DFT results

With DFT-r2SCAN, we obtain for a (001)-oriented orthorhombic MnRhP surface (#62) (14.0 Å thick film) a surface energy σ of 1.47 J m-2.
Calculations on the (11-20) surface of Ir3Ni (P-6m2) (6.7 Å film) with DFT-r2SCAN yield a surface energy σ of 2.91 J m-2.
Calculations on a (100)-oriented tetragonal CaAg2Ga2 surface (#129) (8.6 Å thick film) with WC (remark: doubtful: it includes the strain energy of another functional's geometry) yield a surface energy σ of 1.03 J m-2.
Calculations on a (100)-oriented tetragonal BaZnAl3 surface (#119) (13.4 Å thick film) with DFT-r2SCAN yield a surface energy σ of 0.85 J m-2.
With DFT-PBEsol, we obtain for a (110)-oriented cubic TiMnIrGe surface (#216) (6.3 Å thick film) a surface energy σ of 2.12 J m-2.
Calculations on a (110)-oriented tetragonal Hf4CN3 surface (#123) (4.5 Å thick film) with DFT-HSE06 (remark: doubtful: it includes the strain energy of another functional's geometry) yield a surface energy σ of 1.76 J m-2.
Calculations on a (11-20)-oriented rhombohedral MgSn2As2 surface (#166) (6.1 Å thick film) with DFT-r2SCAN yield a surface energy σ of 0.54 J m-2.
Calculations on the (100) surface of Mg3Hg2Se5 (I-4m2) (4.3 Å film) with MS1 (remark: doubtful: it includes the strain energy of another functional's geometry) yield a surface energy σ of 0.27 J m-2.
Calculations on a (010)-oriented orthorhombic NbPdSi surface (#62) (9.4 Å thick film) with DFT-PBEsol yield a surface energy σ of 2.60 J m-2.
Calculations on the (001) surface of VO (P4/nmm) (13.4 Å film) with DFT-HSE06 (remark: doubtful: it includes the strain energy of another functional's geometry) yield a surface energy σ of -2.50 J m-2.
Calculations on a (001)-oriented orthorhombic Ti5C4O surface (#71) (7.6 Å thick film) with SevenNet-l3i5 (machine-learned potential) yield a surface energy σ of 3.16 J m-2.
With HISS, we obtain for a (100)-oriented orthorhombic molybdenum diphosphide surface (#36) (7.8 Å thick film) (remark: doubtful: it includes the strain energy of another functional's geometry) a surface energy σ of 2.78 J m-2.
Calculations on a (001)-oriented orthorhombic CePtZn surface (#62) (4.0 Å thick film) with PET-OMat-S (machine-learned potential) yield a surface energy σ of 0.56 J m-2.
With HISS, we obtain for a (10-10)-oriented hexagonal Zr3RhGa5 surface (#189) (11.4 Å thick film) (remark: doubtful: it includes the strain energy of another functional's geometry) a surface energy σ of 1.63 J m-2.
With DFT-PBEsol, we obtain for a (11-20)-oriented rhombohedral CsEuS2 surface (#166) (4.1 Å thick film) a surface energy σ of 0.45 J m-2.
Calculations on a (100)-oriented monoclinic BaAuBiSe3 surface (#11) (8.4 Å thick film) with DFT-PBEsol yield a surface energy σ of 0.44 J m-2.
Calculations on the (100) surface of VPd5Au2 (I4/mmm) (7.9 Å film) with DFT-PBEsol yield a surface energy σ of 1.79 J m-2.
Calculations on a (100)-oriented tetragonal SrRh2Ga2 surface (#129) (6.5 Å thick film) with DFT-HSE06 (remark: doubtful: it includes the strain energy of another functional's geometry) yield a surface energy σ of 1.19 J m-2.
With PET-OMat-S (machine-learned potential), we obtain for a (11-20)-oriented trigonal HgZn3S3Te surface (#156) (4.0 Å thick film) a surface energy σ of 0.13 J m-2.
With SevenNet-l3i5 (machine-learned potential), we obtain for the (010) surface of Cu2SnS3 (Imm2) (17.1 Å film) a surface energy σ of 0.22 J m-2.
Calculations on a (100)-oriented tetragonal ZrMoN surface (#129) (11.2 Å thick film) with DFT-HSE06 (remark: doubtful: it includes the strain energy of another functional's geometry) yield a surface energy σ of 3.15 J m-2.
With HISS, we obtain for a (11-20)-oriented trigonal SrCaZn2Si2 surface (#164) (10.5 Å thick film) (remark: doubtful: it includes the strain energy of another functional's geometry) a surface energy σ of 1.13 J m-2.
Calculations on a (110)-oriented monoclinic CuSnSbSe3 surface (#11) (10.7 Å thick film) with DFT-HSE06 (remark: doubtful: it includes the strain energy of another functional's geometry) yield a surface energy σ of 0.11 J m-2.
With PET-OMAD-S (machine-learned potential), we obtain for a (010)-oriented monoclinic Pb2SeTe surface (#12) (4.4 Å thick film) a surface energy σ of 0.24 J m-2.
Calculations on a (100)-oriented tetragonal BeCd3S4 surface (#121) (14.0 Å thick film) with WC (remark: doubtful: it includes the strain energy of another functional's geometry) yield a surface energy σ of 1.07 J m-2.
With DFT-r2SCAN, we obtain for a (11-20)-oriented hexagonal ScTiSnN surface (#186) (7.9 Å thick film) a surface energy σ of 1.48 J m-2.
With r2SCAN+rVV10, we obtain for a (100)-oriented orthorhombic HfMoO4 surface (#65) (13.4 Å thick film) (remark: doubtful: it includes the strain energy of another functional's geometry) a surface energy σ of 1.42 J m-2.
Calculations on a (010)-oriented orthorhombic Nb3Mo2Ru surface (#65) (20.2 Å thick film) with DFT-PBEsol yield a surface energy σ of 2.76 J m-2.
Calculations on a (110)-oriented tetragonal NiBiO4 surface (#109) (9.5 Å thick film) with DFT-PBEsol yield a surface energy σ of 0.68 J m-2.
Calculations on the (110) surface of LiBi (P4/mmm) (7.1 Å film) with r2SCAN+SOC (remark: doubtful: it includes the strain energy of another functional's geometry) yield a surface energy σ of 0.36 J m-2.
With SG4, we obtain for a (110)-oriented cubic InNiSb surface (#216) (10.9 Å thick film) (remark: doubtful: it includes the strain energy of another functional's geometry) a surface energy σ of 0.81 J m-2.
Calculations on a (100)-oriented orthorhombic InAu2Sb surface (#59) (6.5 Å thick film) with MACE-MPA-0 (machine-learned potential) yield a surface energy σ of 0.55 J m-2.